{"formula": "amorphous Ga-Zn oxide (Ga:Zn = 2:1)", "case": "Ga atom (bonded to 4 O; 3.57 Å from the defect) at an O vacancy holding two H (charge +2; as one H on metal and a hydroxyl; the missing O was bonded to 2 Ga and 2 Zn; nearest metals Ga at 1.7 Å, Ga at 2.3 Å, Zn at 2.4 Å, Zn at 2.5 Å and Ga at 3.5 Å)", "xc": "r²SCAN", "remark": "not checked against measurements; a learned potential made the glass; without the cell's charged background, about 0.2 eV higher per unit of positive charge; with the core hole its sign may differ", "initial-state gallium 1s core-electron binding energy minus its mean value in the film without defects [eV]": 0.65, "initial-state contribution to the Ga 1s binding energy shift, referenced to the same atom with no defect present [eV]": 0.08}